Simulation summary

With DFT-PBEsol, we obtain for the (010) surface plane of monoclinic Sc2InGaN4 [P21/m] (6.3 Å thick film) a surface energy of 2.03 J/m². With DFT-r2SCAN, we obtain for the (110) surface plane of cubic Nb (niobium) [Im-3m] (11.7 Å thick film) (remark: doubtful: it includes the strain energy of another functional's geometry) a surface energy of 2.21 J/m². In experiments on Nb (Im-3m), the mean surface energy is 2.1 J/m² (high temperature, printed temperature unit doubtful).